First-principles data

Formula; System; Theory; Remark; Equilibrium defect charge for any Fermi-level position in the band gap of 4H-SiC [e]
interstitial C near SiO2 on the (0001) and (000-1) faces of 4H-SiC; depth 0.9 Å in a-SiO2 from interface 2 with the C face (000-1) of 4H-SiC, bonding 2O+1Si (charge +1) and 2O+2Si (charge -2); DFT-r2SCAN; "one site in one model; shallow levels aren't counted; includes a wider rearrangement of the stack"; 0.00